First-principles data

With r²SCAN+U, we obtain for Mn2MgBiO6 (R3, no. 146) a slope of ln(magnetic moment) vs. ln(volume) of 0.52 and a bulk modulus −V(∂P/∂V) of 157 GPa.

With r²SCAN, we obtain for Fe2P3S (Pm) a slope of ln(magnetic moment) vs. ln(volume) of 3.03 and a bulk modulus −V(∂P/∂V) of 153 GPa.

With r²SCAN, we obtain for InCo2La8 (C2/m, no. 12) a slope of ln(magnetic moment) vs. ln(volume) of 2.46 and a bulk modulus −V(∂P/∂V) of 31.4 GPa.

With r²SCAN, we obtain for Ti2CoB2 (Cmmm) a slope of ln(magnetic moment) vs. ln(volume) of 1.86 and a bulk modulus −V(∂P/∂V) of 207 GPa.

With r²SCAN, we obtain for Mn2CuSe2S2 (F-43m, no. 216) a slope of ln(magnetic moment) vs. ln(volume) of 0.81 and a bulk modulus −V(∂P/∂V) of 78.1 GPa.

Calculations on Nb4Co2N (Fd-3m) with r²SCAN yield a slope of ln(magnetic moment) vs. ln(volume) of 1.20 and a bulk modulus −V(∂P/∂V) of 230 GPa.

With r²SCAN, we obtain for Ca2Fe3B5 (C2) a slope of ln(magnetic moment) vs. ln(volume) of 4.66 and a bulk modulus −V(∂P/∂V) of 117 GPa.

Calculations on Zn4La5Ba (P4/mmm, no. 123) with r²SCAN yield a slope of ln(magnetic moment) vs. ln(volume) of 2.04 and a bulk modulus −V(∂P/∂V) of 28.6 GPa.

With r²SCAN, we obtain for Ga4Co2Zr3 (P-6, no. 174) a slope of ln(magnetic moment) vs. ln(volume) of 3.18 and a bulk modulus −V(∂P/∂V) of 139 GPa.

With r²SCAN+U, we obtain for CuMg14MnO16 (Pmmm) a slope of ln(magnetic moment) vs. ln(volume) of 0.20 and a bulk modulus −V(∂P/∂V) of 168 GPa.

With r²SCAN, we obtain for Eu5Si3H (I422, no. 97) a slope of ln(magnetic moment) vs. ln(volume) of 0.02 and a bulk modulus −V(∂P/∂V) of 42.8 GPa.

With r²SCAN, we obtain for Sn4V6Sc (R-3m, no. 166) a slope of ln(magnetic moment) vs. ln(volume) of 3.92 and a bulk modulus −V(∂P/∂V) of 111 GPa.

With r²SCAN+U, we obtain for PtFeBa2O6 (Fm-3m, no. 225) a slope of ln(magnetic moment) vs. ln(volume) of 0.03 and a bulk modulus −V(∂P/∂V) of 162 GPa.

Calculations on AlTi5Te2 (I4/mcm, no. 140) with r²SCAN yield a slope of ln(magnetic moment) vs. ln(volume) of 3.10 and a bulk modulus −V(∂P/∂V) of 122 GPa.

Calculations on Sc3Ti (Imm2) with r²SCAN yield a slope of ln(magnetic moment) vs. ln(volume) of 1.05 and a bulk modulus −V(∂P/∂V) of 62.3 GPa.

Calculations on Al3Y6O (Cmc21, no. 36) with r²SCAN yield a slope of ln(magnetic moment) vs. ln(volume) of 1.80 and a bulk modulus −V(∂P/∂V) of 58.1 GPa.

With r²SCAN, we obtain for GaMnNb6 (Pm-3, no. 200) a slope of ln(magnetic moment) vs. ln(volume) of 1.90 and a bulk modulus −V(∂P/∂V) of 162 GPa.

Calculations on Ta3Cr3N (Fd-3m) with r²SCAN yield a slope of ln(magnetic moment) vs. ln(volume) of 9.39 and a bulk modulus −V(∂P/∂V) of 255 GPa.

Calculations on In4Zn2La3 (C2/m, no. 12) with r²SCAN yield a slope of ln(magnetic moment) vs. ln(volume) of -3.84 and a bulk modulus −V(∂P/∂V) of 54.9 GPa.

Calculations on InTi2Sb3 (P-4m2, no. 115) with r²SCAN yield a slope of ln(magnetic moment) vs. ln(volume) of 4.51 and a bulk modulus −V(∂P/∂V) of 86.5 GPa.

Calculations on IrCoW2 (P4/mmm, no. 123) with r²SCAN yield a slope of ln(magnetic moment) vs. ln(volume) of 5.38 and a bulk modulus −V(∂P/∂V) of 297 GPa.

With r²SCAN, we obtain for PtNiFe2N (P4/mmm, no. 123) a slope of ln(magnetic moment) vs. ln(volume) of 0.29 and a bulk modulus −V(∂P/∂V) of 221 GPa.

With r²SCAN, we obtain for NiFe2B (Pnma, no. 62) a slope of ln(magnetic moment) vs. ln(volume) of 0.87 and a bulk modulus −V(∂P/∂V) of 201 GPa.

With r²SCAN, we obtain for AgCoSrP (P4/nmm, no. 129) a slope of ln(magnetic moment) vs. ln(volume) of 1.33 and a bulk modulus −V(∂P/∂V) of 63.7 GPa.

With r²SCAN, we obtain for ScFe2Al4 (I4/mmm) a slope of ln(magnetic moment) vs. ln(volume) of 1.36 and a bulk modulus −V(∂P/∂V) of 103 GPa.

With r²SCAN, we obtain for Zn2Pt2NiTi2Mg (P-4m2, no. 115) a slope of ln(magnetic moment) vs. ln(volume) of 0.01 and a bulk modulus −V(∂P/∂V) of 156 GPa.

Calculations on Sc3CoZn (Fmmm) with r²SCAN yield a slope of ln(magnetic moment) vs. ln(volume) of 10.9 and a bulk modulus −V(∂P/∂V) of 75.0 GPa.

With r²SCAN, we obtain for Al5O8 (P63mc) a slope of ln(magnetic moment) vs. ln(volume) of 0.20 and a bulk modulus −V(∂P/∂V) of 201 GPa.

With r²SCAN, we obtain for MnCo4S8 (C2/m, no. 12) a slope of ln(magnetic moment) vs. ln(volume) of 1.65 and a bulk modulus −V(∂P/∂V) of 60.4 GPa.

With r²SCAN, we obtain for AlNi9Mn2 (P4/mmm, no. 123) a slope of ln(magnetic moment) vs. ln(volume) of 0.82 and a bulk modulus −V(∂P/∂V) of 189 GPa.

With r²SCAN, we obtain for TaCo6Al5 (Cmmm) a slope of ln(magnetic moment) vs. ln(volume) of 2.25 and a bulk modulus −V(∂P/∂V) of 183 GPa.

Calculations on Al2Cu4ZrSr (P-6m2, no. 187) with r²SCAN yield a slope of ln(magnetic moment) vs. ln(volume) of 0.02 and a bulk modulus −V(∂P/∂V) of 72.6 GPa.